Calculated properties

crystal  system  method  remark  result
Si(100)-(2×1), with one H on each dimer atom, after adsorbing 3.4 HF per nm²  1.18 nm² cell  HSE06//r²SCAN+rVV10  a rebuilt layer, which a real surface needn't reach; r2SCAN+rVV10 missed its lab check on level shifts  E_HOMO of the slab (vs. vacuum level) -6.15 eV; E_CBM − E_vac of the slab -4.12 eV
β-Si3N4(0001) with NH2 at 6.0 × 10¹⁴ cm⁻² and NH at 6.0 × 10¹⁴ cm⁻²  reaction N-H* + SiH3(NiPr2) → N-SiH2(NiPr2)* + H2 (first ligand exchange), in-plane supercell area of 1.50 nm²  r²SCAN+rVV10  -  position of the slab's highest filled level on the vacuum scale following the reaction and release of any volatile product -4.35 eV; lowest unoccupied energy level of the product slab with respect to vacuum, without any gaseous by-product -0.57 eV; shift in the cell's dipole toward the vacuum after the step and purge of any gaseous product, referenced to the pre-step surface -0.09 e Å
α-cristobalite SiO2(101) with 4.9 single silanols per nm²  etch step (*CH2)(*O)2SiF + HF(g) + HF(g) → (*CH2)(*O)SiF2 + *OH + HF(g) (HF breaking the Si-O back bond, with a second HF as the proton's relay; CH2 in place of one of the site's O neighbours), 1.63 nm² cell  r²SCAN+rVV10  -  vacuum-referenced highest occupied eigenvalue of the slab prior to the step -8.19 eV; lowest unoccupied orbital energy of the initial slab on the absolute vacuum scale -1.49 eV; dipole change Δμ per cell along the outward surface normal (TS minus starting surface) -0.03 e Å
H-covered Si(001)-2×1, strained by +1.5% in its plane  neutral Sn atom on Si's site, 2.44 nm² cell  r²SCAN+rVV10  its k-points omit Γ, so the gap may be too wide  highest occupied level of the slab (with Sn in the fourth atomic layer (between the dimer rows), relative to vacuum) -5.00 eV; lowest unoccupied level of the slab (with Sn in the fourth atomic layer (between the dimer rows), relative to vacuum) -3.72 eV; highest occupied level of the slab (with Sn in the fourth atomic layer (under a dimer row), relative to vacuum) -5.01 eV; lowest unoccupied level of the slab (with Sn in the fourth atomic layer (under a dimer row), relative to vacuum) -3.73 eV
dimerized Si0.5Ge0.5(100)-(2×1) with all dimer atoms singly capped by chlorine  etch step (*Ge)2(*GeCl)SiCl → the surface without it + SiCl2(g) (SiCl2 leaving, with its neighbour's Cl), at the Si that starts bonded to Cl at 2.04, Ge at 2.38, Ge at 2.39 and Ge at 2.46 Å, whose 2.39 Å bond breaks, whose 2.38 Å bond breaks, whose 2.46 Å bond breaks, 1.22 nm² cell  r²SCAN+rVV10  for the first to leave a perfect terrace; its k-points omit Γ, so the gap may be too wide; one random arrangement of the alloy  highest occupied orbital energy ε_HOMO of the slab relative to E_vac (post-step, any volatile product removed) -6.25 eV; vacuum-aligned lowest unoccupied level of the product slab, free of gaseous products -5.60 eV
initially bare Ge(100), with buckled dimers (p(2×2)), after adsorbing 3.1 O per nm²  1.28 nm² cell  r²SCAN+rVV10  a rebuilt layer, which a real surface needn't reach; this method missed its lab check on level shifts  E_HOMO of the slab (vs. vacuum level) -5.06 eV; E_CBM − E_vac of the slab -4.31 eV
fluorinated rutile GeO2(110), with 5.6 terminal F and 5.6 bridging F per nm²  etch step *GeF2 + HF(g) → *GeF2-F + H (on 1 O) (HF splitting its H-F bond), at a site with one Ge that starts bonded to O at 1.84, O at 1.84, O at 1.86, O at 1.86, F at 1.92 and F at 1.92 Å, 1.07 nm² cell  r²SCAN+rVV10  sensitive to the slab's thickness  vacuum-referenced highest occupied eigenvalue of the slab prior to the step -9.76 eV; lowest unoccupied orbital energy of the initial slab on the absolute vacuum scale -7.01 eV
clean AlN(11-20)  neutral In atom on Al's site, 1.07 nm² cell  r²SCAN+rVV10  its k-points omit Γ, so the gap may be too wide  highest occupied level of the slab (with In in the fifth atomic layer, relative to vacuum) -6.12 eV; lowest unoccupied level of the slab (with In in the fifth atomic layer, relative to vacuum) -2.07 eV
pristine monoclinic HfO2(-111) slab after swapping 6.9 O atoms per nm² for 2 F atoms each  surface area of 1.31 nm² per cell  HSE06//r²SCAN+rVV10  -  E_HOMO of the slab (vs. vacuum level) -10.33 eV; E_CBM − E_vac of the slab -4.69 eV
amorphous Si2N2O surface bearing 1.7 NH2 groups, 3.4 OH groups and 3.4 NH groups per square nanometer  etch step (*NH)2(*O)SiF + HF(g) + HF(g) → (*NH)(*O)SiF2 + *NH2 + HF(g) (HF breaking the Si-N back bond, with a second HF as the proton's relay), Si center with initial d(Si–F) = 1.59 Å, d(Si–O) = 1.64 Å and d(Si–N) = 1.69, 1.71 Å, breaking the 1.71 Å bond, cell area 1.18 nm²  r²SCAN+rVV10  its edge-sharing tetrahedra may be unusually reactive; one patch of a glass that a learned potential made; one site of one small amorphous model; the surface is metastable, as it has a lower form  highest occupied orbital energy ε_HOMO of the slab relative to E_vac (post-step, any volatile product removed) -5.51 eV; vacuum-aligned lowest unoccupied level of the product slab, free of gaseous products -1.10 eV; shift in the out-of-plane dipole per cell relative to the pre-step surface (positive toward vacuum, after reaction and loss of any volatile product) 0.02 e Å
bare amorphous InGaZnO4  reaction H2 → H* + H* (dissociative adsorption), 1.16 nm² cell  r²SCAN+rVV10  one patch of a glass that a learned potential made  position of the slab's highest filled level on the vacuum scale prior to the reaction step -7.25 eV; position of the initial slab's lowest empty electronic state relative to E_vac -5.33 eV; outward dipole change Δμ per cell (TS − initial surface) 0.12 e Å
initially clean anatase TiO2(101) after substitution of 7.8 O atoms per nm², each by 2 F  surface area of 1.16 nm² per cell  r²SCAN+rVV10  a rebuilt layer, which a real surface needn't reach  E_HOMO of the slab (vs. vacuum level) -9.54 eV; E_CBM − E_vac of the slab -6.79 eV
amorphous Al2O3 surface bearing 7.2 OH groups per nm²  full inhibitor layer of N,N-dimethylaniline (bound by PhNMe2 → PhNMe2*), 1.11 nm² supercell, coverage of 0.9 molecules/nm²  r²SCAN+rVV10  another form might fill its gaps; one patch of a glass that a learned potential made; the slab has a lower form; this layer may not form  absolute energy of the slab's highest occupied level (vs. vacuum) -6.12 eV; conduction-band edge of the slab with respect to the vacuum level -1.51 eV
(0001)-oriented 4H-SiC in which every outermost silicon atom carries one hydrogen atom  etch step (*C)SiH3 + H(g) → *CH + SiH3(g) (H• breaking the last Si-C back bond, from the C side; once the site has reacted with 2 H2), simulation cell of 0.98 nm²  r²SCAN+rVV10  on the hexagonally stacked one of this polytype's two terraces  vacuum-referenced highest occupied eigenvalue of the slab prior to the step -6.03 eV; lowest unoccupied orbital energy of the initial slab on the absolute vacuum scale -3.22 eV
(10-10)-oriented GaN with one Ga–OH bond per surface Ga and one N–H bond per surface N  etch step *Ga + *OH + HF(g) + H2O(g) → *Ga-F + H2O(g) + H2O(g) (HF turning OH into H2O, with H2O as the proton's relay), simulation cell of 0.99 nm²  r²SCAN+rVV10  -  highest occupied orbital energy ε_HOMO of the slab relative to E_vac (post-step, any volatile product removed) -6.79 eV; vacuum-aligned lowest unoccupied level of the product slab, free of gaseous products -3.91 eV; shift in the out-of-plane dipole per cell relative to the pre-step surface (positive toward vacuum, after reaction and loss of any volatile product) -0.14 e Å
HCl-exposed hydroxylated m-ZrO2(-111) (starting surface 4.5 bridging OH/nm², HCl uptake 1.5 per nm²)  surface area of 1.33 nm² per cell  HSE06//r²SCAN+rVV10  a rebuilt layer, which a real surface needn't reach  E_HOMO of the slab (vs. vacuum level) -7.50 eV; E_CBM − E_vac of the slab -2.23 eV